Simulation summary

1. MgPd<sub>2</sub>Cu, (110) film, thickness ≈ 11 Å, Mn substituted for the outermost Cu: vdW-DF work function φ 4.06 eV
2. Ca3Pd4Sn2 (space group C2/m), (010) surface, 4.5 Å film: r2SCAN+SOC (remark: doubtful) D(E) averaged from about 0.2 eV below to about 0.2 eV above E<sub>F</sub> 0.374 states/eV per atom
3. LaPd<sub>2</sub>Ga (space group P6<sub>3</sub>/mmc): OFR2 (remark: doubtful: it includes the strain energy of another functional's geometry) formation energy -0.84 eV/atom
4. (010) Y<sub>2</sub>ScGaN<sub>4</sub> surface (space group C2/m), 4.9 Å slab: r2SCAN+D3(BJ) work function φ 3.57 eV
5. (010) ZrCoGe surface (space group Pnma), 5.8 Å slab: optPBE-vdW (remark: doubtful: it includes the strain energy of another functional's geometry) E<sub>surf</sub> 2.06 J/m^2
6. (100) Hg<sub>3</sub>STe<sub>2</sub> surface (space group Imm2), 8.9 Å slab: HSE06 conduction band minimum below the vacuum level 4.17 eV
7. Sr<sub>2</sub>Pd<sub>3</sub>CuZn<sub>4</sub> (space group P-4m2), Al at the Zn position (Al<sub>Zn</sub>) (site 1 of 3), 25% Al-doped: AM05 D(E) averaged from about 0.4 eV below to about 0.4 eV above E<sub>F</sub> 0.422 states/eV per atom
8. Hf<sub>3</sub>Zr<sub>2</sub>CN<sub>4</sub> (space group I4mm), Si at the C position (Si<sub>C</sub>), on 1 of 5 sublattice sites: SOGGA11 (remark: doubtful: it includes the strain energy of another functional's geometry) ΔE<sub>sub</sub> 4.54 eV
9. TiIrCo4 (space group F-43m): SevenNet-0 (machine-learned potential) cell volume per atom 12.1 A^3/atom
10. (100) Hf<sub>2</sub>AlSi<sub>2</sub> surface (space group Immm), 5.7 Å slab: HSE06 (remark: doubtful: it includes the strain energy of another functional's geometry) E<sub>surf</sub> 1.96 J/m^2
11. SrCu<sub>2</sub>O<sub>3</sub> (space group Cmmm), C at the O position (C<sub>O</sub>) (6-fold site), 8.33% C-doped: OFR2 D(E) averaged from about 0.4 eV below to about 0.4 eV above E<sub>F</sub> 0.424 states/eV per atom
12. La<sub>3</sub>YPt<sub>8</sub> (space group Cm), Hf at the La position (Hf<sub>La</sub>) (next to 4 La and 12 Pt), on 1 of 9 sublattice sites: HISS (remark: doubtful: the average over energy may be far from the value at the Fermi level itself, and can even change the other way) D(E) averaged from about 0.4 eV below to about 0.4 eV above E<sub>F</sub> 0.352 states/eV per atom